## SnHg3Se4 in I-42m
HSE06 hybrid DFT results
volume: 31.6 Å³/atom

## HfSn2S5Se in Cm, at 0.5 GPa
HSE06 hybrid DFT results
theoretical smallest direct gap: 1.863 eV

## Mn3Ni2Cu in P3m1
PET-OMat-S (machine-learned potential) results
remark: without LO-TO splitting
top optical phonon: 334 cm-1

## rocksalt SnC
DFT (PBEsol) results
volume: 13.3 Å³/atom

## PdGeS in Pca21, #29, +0.75% isotropic strain within the (010) plane
PET-MAD-S 1.6 (machine-learned potential) results
energy relative to the unstrained cell: 1.446 meV/atom
mean in-plane stress, positive in tension: 1.732 GPa

## PtTi2Se2Te4 in P-6m2, #187
rev-vdW-DF2 results
volume: 26.0 Å³/atom

## Ru2Co8In5Ga in I4/mmm
WC results
density of states within about 0.4 eV of the Fermi level: 0.953 states/eV per atom
spin polarisation near the Fermi level: -24.06 %
largest spin moment on one atom: 1.489 μB

## Al2STe2 in Imm2
TPSS results
energy of formation: -0.62 eV/atom